Computed values

formula, symmetry, case, theory, result
CdMg2S2Se, R3m, 8 GPa, HSE06, lowest optical phonon at the zone centre (negative if imaginary) 30.30 cm⁻¹
W2Al, I4/mcm, -, PET-OMat-S (machine-learned potential), lowest optical phonon at the zone centre (negative if imaginary) 85.31 cm⁻¹
N, C2/c, 2 GPa, HSE06+D3(BJ), lowest optical phonon at the zone centre (negative if imaginary) 77.09 cm⁻¹
CaZn2Al2, P4/nmm, -, PBEsol, lowest optical phonon at the zone centre (negative if imaginary) 70.62 cm⁻¹; resistivity from phonons at 300 K (in the basal plane) 10.84 μΩ cm; resistivity from phonons at 300 K (along c) 12.13 μΩ cm; electron-phonon coupling constant λ 0.366; electrons' mean free path at 300 K 10.76 nm